Calculated properties

amorphous SiO₂ surface with an OH density of 4.1 nm⁻², reaction Mo(CO)6 → Mo(CO)5* + CO at a full inhibitor layer of 2,2,6,6-tetramethyl-3,5-heptanedione (enol) (bound by Hthd + OH* → C11H19O2* + H2O; 1.4 per nm²), A = 1.45 nm², P = 10 Pa / transition-state theory on optB88-vdW//r²SCAN+rVV10 (remark: not checked against measurements; an unconfirmed saddle; one patch of a glass that a learned potential made; the reference layer relaxed to a lower form; the slab has a lower form; with estimated vibrations) / Arrhenius activation energy for reaction from the adsorbed state (250 °C) 1.78 eV / decadic logarithm of the rate coefficient in s⁻¹ for reaction out of the adsorbed state at 250 °C -5.0 / log10(k_−1/s⁻¹) for the reverse step at 250 °C 6.4 / log10 of the reaction probability per impingement at T = 250 °C -15.2